First-principles data

When palladium indium antimonide (Pd6InSb) in P-6m2, No. 187 is calculated with PET-OMat-S (machine-learned potential), the formation energy from the elements is -0.43 eV per atom.
When MoAs2 in P-6m2 is calculated with BEEF-vdW, the formation energy from the elements is -0.13 eV per atom.
When Ta3WNi2 intermetallic in Fmm2, No. 42 is calculated with r²SCAN, the formation energy from the elements is -0.17 eV per atom.
We ran SevenNet-l3i5 (machine-learned potential) on LaPtGa intermetallic in P6_3/mmc, No. 194 and found that its formation energy from the elements is -1.02 eV per atom.
When ordered NiGe0.5Si0.5 in Pmc2_1, No. 26 is calculated with MACE-MPA-0 (machine-learned potential), the formation energy from the elements is -0.39 eV per atom.
We ran r²SCAN+D3(BJ)-ATM on Hg3ZnSe3Te in R3m, No. 160 and found that its formation energy from the elements is -0.34 eV per atom.
We ran optB88-vdW on Zr3Ge2Sn in P3m1 (remark: doubtful: it includes the strain energy of another functional's geometry) and found that its formation energy from the elements is 0.06 eV per atom.
We ran HSE on MgAu2ZnGa in P3m1 and found that its formation energy from the elements is -0.38 eV per atom.
When CaB2GeO6 in R-3, No. 148 is calculated with MACE-MPA-0 (machine-learned potential), the formation energy from the elements is -2.55 eV per atom.
We ran BEEF-vdW on Al2B2P3As in P3m1, No. 156 and found that its formation energy from the elements is -0.15 eV per atom.
When gold indium telluride (AuInTe2) in I-42d, No. 122 is calculated with PBEsol+SOC, the formation energy from the elements is -0.16 eV per atom.
We ran RPA@r²SCAN on calcium silver oxide (CaAgO2) in P4/mmm, No. 123 (remark: doubtful: it includes the strain energy of another functional's geometry) and found that its formation energy from the elements is -1.56 eV per atom.
When magnesium cadmium mercury telluride (MgCd2Hg2Te5) in R3m, No. 160 is calculated with LDA, the formation energy from the elements is -0.37 eV per atom.
We ran LDA on GaSb4P2As3 in I-4m2, No. 119 and found that its formation energy from the elements is 0.23 eV per atom.
We ran r²SCAN on francium scandium sulfide (FrScS2) in P6_3/mmc, No. 194 and found that its formation energy from the elements is -1.94 eV per atom.
When CGe3Si8 in P3m1, No. 156 is calculated with HSE (remark: doubtful: it includes the strain energy of another functional's geometry), the formation energy from the elements is 0.20 eV per atom.